Simulation summary

Q: What does ωB97M-V//ωB97X-D3(BJ) give for the gas-phase reaction Hf(MeCp)2(CH3)2 + B(OH)(OSiH3)2 → Hf(OB(OSiH3)2)(MeCp)(CH3)2 + MeCpH (second reactant: a molecular model of boron's hydroxyl; surface modeled: silica; MeCpH: 1-methylcyclopentadiene)?
A: The Eckart-barrier tunneling enhancement factor at the highest saddle point at 100 °C is 2.9, the Eckart-barrier tunneling enhancement factor at the highest saddle point at 200 °C is 1.9, the Eckart-barrier tunneling enhancement factor at the highest saddle point at 300 °C is 1.5 and the Eckart-barrier tunneling enhancement factor at the highest saddle point at 400 °C is 1.4.

Q: What does ωB97M-V//ωB97X-D3(BJ) give for the WF4 + HF abstraction channel of the gas-phase H + WF5 reaction (remark: spin-contaminated)?
A: The Eckart-barrier tunneling enhancement factor at the highest saddle point at 100 °C is 16, the Eckart-barrier tunneling enhancement factor at the highest saddle point at 200 °C is 4.5, the Eckart-barrier tunneling enhancement factor at the highest saddle point at 300 °C is 2.6 and the Eckart-barrier tunneling enhancement factor at the highest saddle point at 400 °C is 2.

Q: What does ωB97M-V//ωB97X-D3(BJ) give for the gas-phase conversion of SiH2Cl2 to SiHCl2I via protonolysis by HI with release of H2?
A: The Eckart-barrier tunneling enhancement factor at the highest saddle point at 100 °C is 1.5, the Eckart-barrier tunneling enhancement factor at the highest saddle point at 200 °C is 1.3, the Eckart-barrier tunneling enhancement factor at the highest saddle point at 300 °C is 1.2 and the Eckart-barrier tunneling enhancement factor at the highest saddle point at 400 °C is 1.1.

Task: estimate the ωB97M-V//ωB97X-D3(BJ) result for the gas-phase oxidative addition Ru(C2H5)Cp(CO) + NH3 → RuH(C2H5)(NH2)Cp(CO).
Answer: Eckart-barrier tunneling enhancement factor at the highest saddle point at 100 °C 1.7, Eckart-barrier tunneling enhancement factor at the highest saddle point at 200 °C 1.4, Eckart-barrier tunneling enhancement factor at the highest saddle point at 300 °C 1.3 and Eckart-barrier tunneling enhancement factor at the highest saddle point at 400 °C 1.2

Task: estimate the ωB97M-V//ωB97X-D3(BJ) result for the gas-phase protolysis Cu(acac)2 + HI → Cu(acac)I + Hacac (Hacac: acetylacetone (enol), acac: acetylacetonate).
Answer: Eckart-barrier tunneling enhancement factor at the highest saddle point at 100 °C 1, Eckart-barrier tunneling enhancement factor at the highest saddle point at 200 °C 1, Eckart-barrier tunneling enhancement factor at the highest saddle point at 300 °C 1 and Eckart-barrier tunneling enhancement factor at the highest saddle point at 400 °C 1

Task: estimate the ωB97M-V//ωB97X-D3(BJ) result for the gas-phase oxidative addition of NH3 to Co(CH2CHCH2)(CO)2 to form CoH(CH2CHCH2)(NH2)(CO)2.
Answer: Eckart-barrier tunneling enhancement factor at the highest saddle point at 100 °C 1.6, Eckart-barrier tunneling enhancement factor at the highest saddle point at 200 °C 1.4, Eckart-barrier tunneling enhancement factor at the highest saddle point at 300 °C 1.2 and Eckart-barrier tunneling enhancement factor at the highest saddle point at 400 °C 1.2

Task: estimate the ωB97M-V//ωB97X-D3(BJ) result for the gas-phase reaction Si(CH3)3(NHSi(CH3)3) + SiH(NH2)3 → SiH(CH3)3 + Si(CH3)3(NHSi(NH2)3) (second reactant: a molecular model of a hydride on nitride; surface modeled: silicon nitride).
Answer: Eckart-barrier tunneling enhancement factor at the highest saddle point at 100 °C 1, Eckart-barrier tunneling enhancement factor at the highest saddle point at 200 °C 1, Eckart-barrier tunneling enhancement factor at the highest saddle point at 300 °C 1 and Eckart-barrier tunneling enhancement factor at the highest saddle point at 400 °C 1

Task: estimate the ωB97M-V//ωB97X-D3(BJ) result for the vapor-phase conversion of MoOCl4 and SiH2Cl2 into MoH(O)Cl3 and SiHCl3 by exchange of ligands.
Answer: Eckart-barrier tunneling enhancement factor at the highest saddle point at 100 °C 1, Eckart-barrier tunneling enhancement factor at the highest saddle point at 200 °C 1, Eckart-barrier tunneling enhancement factor at the highest saddle point at 300 °C 1 and Eckart-barrier tunneling enhancement factor at the highest saddle point at 400 °C 1

Task: estimate the ωB97M-V//ωB97X-D3(BJ) result for the gas-phase ligand exchange Ir(MeCp)(chd) + Al(CH3)3 → Ir(CH3)(chd) + Al(MeCp)(CH3)2 (chd: 1,3-cyclohexadiene).
Answer: Eckart-barrier tunneling enhancement factor at the highest saddle point at 100 °C 1, Eckart-barrier tunneling enhancement factor at the highest saddle point at 200 °C 1, Eckart-barrier tunneling enhancement factor at the highest saddle point at 300 °C 1 and Eckart-barrier tunneling enhancement factor at the highest saddle point at 400 °C 1

Task: estimate the ωB97M-V//ωB97X-D3(BJ) result for the vapor-phase conversion of Ga(CH3)3 and BCl3 into Ga(CH3)2Cl and BCl2CH3 by exchange of ligands.
Answer: Eckart-barrier tunneling enhancement factor at the highest saddle point at 100 °C 1.1, Eckart-barrier tunneling enhancement factor at the highest saddle point at 200 °C 1, Eckart-barrier tunneling enhancement factor at the highest saddle point at 300 °C 1 and Eckart-barrier tunneling enhancement factor at the highest saddle point at 400 °C 1

Task: estimate the ωB97M-V//ωB97X-D3(BJ) result for gas-phase abstraction from MoF6 by CH3 to form MoF5 and CH3F.
Answer: Eckart-barrier tunneling enhancement factor at the highest saddle point at 100 °C 1.3, Eckart-barrier tunneling enhancement factor at the highest saddle point at 200 °C 1.2, Eckart-barrier tunneling enhancement factor at the highest saddle point at 300 °C 1.1 and Eckart-barrier tunneling enhancement factor at the highest saddle point at 400 °C 1.1

Q: What does ωB97M-V//ωB97X-D3(BJ) give for the gas-phase reaction MoO2Br2 + cyclo[NHSiH2NHSiH2] → MoO2(cyclo[NSiH2NHSiH2])Br + HBr (second reactant: a molecular model of a silazane ring of two Si; surface modeled: silicon nitride)?
A: The Eckart-barrier tunneling enhancement factor at the highest saddle point at 100 °C is 1.4, the Eckart-barrier tunneling enhancement factor at the highest saddle point at 200 °C is 1.2, the Eckart-barrier tunneling enhancement factor at the highest saddle point at 300 °C is 1.2 and the Eckart-barrier tunneling enhancement factor at the highest saddle point at 400 °C is 1.1.

Task: estimate the ωB97M-V//ωB97X-D3(BJ) result for the gas-phase oxidative addition Ir(hfac)(CO)2 + H2 → IrH2(hfac)(CO)2 (hfac: hexafluoroacetylacetonate).
Answer: Eckart-barrier tunneling enhancement factor at the highest saddle point at 100 °C 1, Eckart-barrier tunneling enhancement factor at the highest saddle point at 200 °C 1, Eckart-barrier tunneling enhancement factor at the highest saddle point at 300 °C 1 and Eckart-barrier tunneling enhancement factor at the highest saddle point at 400 °C 1

Q: What does ωB97M-V//ωB97X-D3(BJ) give for the gas-phase silylation reaction TiBr4 + SiH4 → Ti(SiH3)Br3 + HBr?
A: The Eckart-barrier tunneling enhancement factor at the highest saddle point at 100 °C is 1.1, the Eckart-barrier tunneling enhancement factor at the highest saddle point at 200 °C is 1.1, the Eckart-barrier tunneling enhancement factor at the highest saddle point at 300 °C is 1 and the Eckart-barrier tunneling enhancement factor at the highest saddle point at 400 °C is 1.

Task: estimate the ωB97M-V//ωB97X-D3(BJ) result for the gas-phase conversion of SnCl4 to SnCl3I via protonolysis by HI with release of HCl.
Answer: Eckart-barrier tunneling enhancement factor at the highest saddle point at 100 °C 1.4, Eckart-barrier tunneling enhancement factor at the highest saddle point at 200 °C 1.2, Eckart-barrier tunneling enhancement factor at the highest saddle point at 300 °C 1.2 and Eckart-barrier tunneling enhancement factor at the highest saddle point at 400 °C 1.1

Task: estimate the ωB97M-V//ωB97X-D3(BJ) result for the gas-phase reaction WCl5 + cyclo[OSiH2OSiH2] → W(OSiH2OSiH2Cl)Cl4 (second reactant: a molecular model of a siloxane ring of two Si; surface modeled: silica).
Answer: Eckart-barrier tunneling enhancement factor at the highest saddle point at 100 °C 1, Eckart-barrier tunneling enhancement factor at the highest saddle point at 200 °C 1, Eckart-barrier tunneling enhancement factor at the highest saddle point at 300 °C 1 and Eckart-barrier tunneling enhancement factor at the highest saddle point at 400 °C 1

Task: estimate the ωB97M-V//ωB97X-D3(BJ) result for the vapor-phase conversion of NbCl5 and AlH(CH3)2 into NbHCl4 and Al(CH3)2Cl by exchange of ligands.
Answer: Eckart-barrier tunneling enhancement factor at the highest saddle point at 100 °C 1, Eckart-barrier tunneling enhancement factor at the highest saddle point at 200 °C 1, Eckart-barrier tunneling enhancement factor at the highest saddle point at 300 °C 1 and Eckart-barrier tunneling enhancement factor at the highest saddle point at 400 °C 1

Q: What does ωB97M-V//ωB97X-D3(BJ) give for the gas-phase abstraction Ru(cymene)(tmm) + CH3 → Ru(cyclo[C(C(CH3)2)CHCHC(CH3)CHCH])(tmm) + CH4 (cymene: p-cymene, tmm: trimethylenemethane)?
A: The Eckart-barrier tunneling enhancement factor at the highest saddle point at 100 °C is 6.2, the Eckart-barrier tunneling enhancement factor at the highest saddle point at 200 °C is 3, the Eckart-barrier tunneling enhancement factor at the highest saddle point at 300 °C is 2.1 and the Eckart-barrier tunneling enhancement factor at the highest saddle point at 400 °C is 1.7.

Task: estimate the ωB97M-V//ωB97X-D3(BJ) result for the gas-phase reaction HfCl4 + SiH3NHSiH3 → Hf(N(SiH3)2)Cl3 + HCl (second reactant: a molecular model of an imide bridge; surface modeled: silicon nitride) (remark: another of the model's groups binds in the highest saddle, which may lie too low).
Answer: Eckart-barrier tunneling enhancement factor at the highest saddle point at 100 °C 1, Eckart-barrier tunneling enhancement factor at the highest saddle point at 200 °C 1, Eckart-barrier tunneling enhancement factor at the highest saddle point at 300 °C 1 and Eckart-barrier tunneling enhancement factor at the highest saddle point at 400 °C 1

Task: estimate the ωB97M-V//ωB97X-D3(BJ) result for the vapor-phase conversion of SiH2Cl2 and Al(CH3)3 into SiHCl2CH3 and AlH(CH3)2 by exchange of ligands.
Answer: Eckart-barrier tunneling enhancement factor at the highest saddle point at 100 °C 1, Eckart-barrier tunneling enhancement factor at the highest saddle point at 200 °C 1, Eckart-barrier tunneling enhancement factor at the highest saddle point at 300 °C 1 and Eckart-barrier tunneling enhancement factor at the highest saddle point at 400 °C 1

Task: estimate the ωB97M-V//ωB97X-D3(BJ) result for the vapor-phase conversion of Nb(CH3)3Cl2 and SiH2Cl2 into Nb(CH3)2Cl3 and SiH2ClCH3 by exchange of ligands.
Answer: Eckart-barrier tunneling enhancement factor at the highest saddle point at 100 °C 1, Eckart-barrier tunneling enhancement factor at the highest saddle point at 200 °C 1, Eckart-barrier tunneling enhancement factor at the highest saddle point at 300 °C 1 and Eckart-barrier tunneling enhancement factor at the highest saddle point at 400 °C 1

Q: What does ωB97M-V//ωB97X-D3(BJ) give for the gas-phase abstraction IrF6 + H → IrF5 + HF (remark: spin-contaminated)?
A: The Eckart-barrier tunneling enhancement factor at the highest saddle point at 100 °C is 1.1, the Eckart-barrier tunneling enhancement factor at the highest saddle point at 200 °C is 1.1, the Eckart-barrier tunneling enhancement factor at the highest saddle point at 300 °C is 1 and the Eckart-barrier tunneling enhancement factor at the highest saddle point at 400 °C is 1.

Q: What does ωB97M-V//ωB97X-D3(BJ) give for the gas-phase reaction HfCpCl3 + SiH3OSiOSiH3 → Hf(SiCl(OSiH3)2)CpCl2 (second reactant: a molecular model of a twofold Si, which is a silylene; surface modeled: silica) (remark: another of the model's groups binds in the highest saddle, which may lie too low)?
A: The Eckart-barrier tunneling enhancement factor at the highest saddle point at 100 °C is 1, the Eckart-barrier tunneling enhancement factor at the highest saddle point at 200 °C is 1, the Eckart-barrier tunneling enhancement factor at the highest saddle point at 300 °C is 1 and the Eckart-barrier tunneling enhancement factor at the highest saddle point at 400 °C is 1.

Task: estimate the ωB97M-V//ωB97X-D3(BJ) result for the vapor-phase conversion of IrF6 and SiCl4 into IrClF5 and SiCl3F by exchange of ligands.
Answer: Eckart-barrier tunneling enhancement factor at the highest saddle point at 100 °C 1, Eckart-barrier tunneling enhancement factor at the highest saddle point at 200 °C 1, Eckart-barrier tunneling enhancement factor at the highest saddle point at 300 °C 1 and Eckart-barrier tunneling enhancement factor at the highest saddle point at 400 °C 1

Task: estimate the ωB97M-V//ωB97X-D3(BJ) result for the gas-phase protolysis SiCl(CH3)3 + HI → SiI(CH3)3 + HCl.
Answer: Eckart-barrier tunneling enhancement factor at the highest saddle point at 100 °C 1, Eckart-barrier tunneling enhancement factor at the highest saddle point at 200 °C 1, Eckart-barrier tunneling enhancement factor at the highest saddle point at 300 °C 1 and Eckart-barrier tunneling enhancement factor at the highest saddle point at 400 °C 1

Task: estimate the ωB97M-V//ωB97X-D3(BJ) result for the gas-phase reaction CH3CH2SH + Si(NH2)(OSiH3)3 → NH3 + Si(OSiH3)3(SCH2CH3) (second reactant: a molecular model of an amino group on oxide; surface modeled: silicon oxynitride).
Answer: Eckart-barrier tunneling enhancement factor at the highest saddle point at 100 °C 1, Eckart-barrier tunneling enhancement factor at the highest saddle point at 200 °C 1, Eckart-barrier tunneling enhancement factor at the highest saddle point at 300 °C 1 and Eckart-barrier tunneling enhancement factor at the highest saddle point at 400 °C 1

Task: estimate the ωB97M-V//ωB97X-D3(BJ) result for ligand exchange between NbI5 and SiH3N(CH3)2 to give Nb(N(CH3)2)I4 and SiH3I in the gas phase.
Answer: Eckart-barrier tunneling enhancement factor at the highest saddle point at 100 °C 1, Eckart-barrier tunneling enhancement factor at the highest saddle point at 200 °C 1, Eckart-barrier tunneling enhancement factor at the highest saddle point at 300 °C 1 and Eckart-barrier tunneling enhancement factor at the highest saddle point at 400 °C 1

Q: What does ωB97M-V//ωB97X-D3(BJ) give for gas-phase abstraction from RhCl(PF3)2 by CH3 to form Rh(PF3)2 and CH3Cl?
A: The Eckart-barrier tunneling enhancement factor at the highest saddle point at 100 °C is 1.3, the Eckart-barrier tunneling enhancement factor at the highest saddle point at 200 °C is 1.2, the Eckart-barrier tunneling enhancement factor at the highest saddle point at 300 °C is 1.1 and the Eckart-barrier tunneling enhancement factor at the highest saddle point at 400 °C is 1.1.

Q: What does ωB97M-V//ωB97X-D3(BJ) give for the gas-phase ligand exchange GeCl4 + SiH3N(CH3)2 → GeCl3N(CH3)2 + SiH3Cl?
A: The Eckart-barrier tunneling enhancement factor at the highest saddle point at 100 °C is 1, the Eckart-barrier tunneling enhancement factor at the highest saddle point at 200 °C is 1, the Eckart-barrier tunneling enhancement factor at the highest saddle point at 300 °C is 1 and the Eckart-barrier tunneling enhancement factor at the highest saddle point at 400 °C is 1.

Task: estimate the ωB97M-V//ωB97X-D3(BJ) result for the gas-phase reaction CH3C(O)OH + Si(NH2)(OSiH3)3 → NH3 + Si(OSiH3)3(OC(O)(CH3)) (second reactant: a molecular model of an amino group on oxide; surface modeled: silicon oxynitride).
Answer: Eckart-barrier tunneling enhancement factor at the highest saddle point at 100 °C 1, Eckart-barrier tunneling enhancement factor at the highest saddle point at 200 °C 1, Eckart-barrier tunneling enhancement factor at the highest saddle point at 300 °C 1 and Eckart-barrier tunneling enhancement factor at the highest saddle point at 400 °C 1

Q: What does ωB97M-V//ωB97X-D3(BJ) give for the gas-phase abstraction SiCl(CH3)3 + H → Si(CH3)3 + HCl?
A: The Eckart-barrier tunneling enhancement factor at the highest saddle point at 100 °C is 1, the Eckart-barrier tunneling enhancement factor at the highest saddle point at 200 °C is 1, the Eckart-barrier tunneling enhancement factor at the highest saddle point at 300 °C is 1 and the Eckart-barrier tunneling enhancement factor at the highest saddle point at 400 °C is 1.

Task: estimate the ωB97M-V//ωB97X-D3(BJ) result for the gas-phase reaction SiCl(CH3)3 + Si(O)(OSiH3)3 → SiCl(CH2)(CH3)2 + Si(OH)(OSiH3)3 (second reactant: a molecular model of a non-bridging oxygen, which is an Si-O radical; surface modeled: silica).
Answer: Eckart-barrier tunneling enhancement factor at the highest saddle point at 100 °C 1, Eckart-barrier tunneling enhancement factor at the highest saddle point at 200 °C 1, Eckart-barrier tunneling enhancement factor at the highest saddle point at 300 °C 1 and Eckart-barrier tunneling enhancement factor at the highest saddle point at 400 °C 1